Simulation summary

We ran DFT-LDA on a slab model of the (100) surface of ordered PtGe₀.₅Si₀.₅ (~8 Å thick ({110} of the parent tetragonal lattice), outermost Ge replaced by Sn) and found that its near-Fermi-level density of states (DOS, window half-width ≈ 0.2 eV) is 0.360 states/eV per atom. When SiGeO4 (space group P63) is calculated with GGA-PBEsol, the E_f is -2.13 eV per atom. We ran PBE+D3 on rock-salt RbCl(001) (t_film = 16.3 Å) and found that its ionisation energy is 6.03 eV. We ran GGA-PBEsol on the neutral V_Li defect (next to 4 Ga, 4 Li and 6 Rh) in GaRhLi₂ (space group I4̄m2) (32-atom supercell at -3% (001) epitaxial strain) and found that its near-Fermi-level density of states (DOS, window half-width ≈ 0.4 eV) is 0.325 states/eV per atom. We ran DFT-LDA on bcc Ta(110) (t_film = 7.0 Å) and found that its near-Fermi-level density of states (DOS, window half-width ≈ 0.2 eV) is 1.257 states/eV per atom. We ran LAK on Pb4Sn2S4TeSe (space group C2) and found that its E_f is -0.58 eV per atom. We ran r²SCAN on ordered Sn₀.₅Ge₀.₂₅Si₀.₂₅ (space group R3m) and found that its a-axis length is 4.271 Å and its c-axis length is 21.34 Å. When Cr₃Ti₃C₂N₄ (space group P3m1) is calculated with MACE-MPA-0 (machine-learned potential), the arithmetic mean of the Voigt and Reuss shear moduli is 122.4 GPa, the Hill-averaged Young's modulus is 310.4 GPa, the elastic modulus C11 is 364.5 GPa, the elastic modulus C12 is 128.9 GPa, the elastic modulus C13 is 156.8 GPa and the elastic modulus C33 is 394.6 GPa.